Calculated properties

HSE06 gives a neutral Pd-on-Y antisite (8-fold site) in PdIr₂Y₃ in Cmmm, orthorhombic (24-atom cell, chemical potentials of the pure elements) (remark: doubtful: it includes the strain energy of another functional's geometry) a formation energy of 1.49 eV.
Experimentally, La2O3 (A-type (hexagonal), P-3m1) has a formation enthalpy of -1793 kJ/mol (298.15 K, combustion calorimetry). mBEEF gives C-type La₂O₃ (remark: doubtful: it includes the strain energy of another functional's geometry) a formation energy of -3.80 eV/atom.